Computed values

| Compound | Symmetry | Method | Auxiliary-field QMC cohesive energy E_coh [eV per atom] | Fraction of the cohesive energy due to electron correlation [%] |
|---|---|---|---|---|
| RbLiSe | P4/nmm | AFQMC on cohesion (with the RPA's size correction) | 3.09 | 34 |
| CaBePF | P4/nmm | AFQMC on cohesion (with the RPA's size correction) | 4.52 | 29 |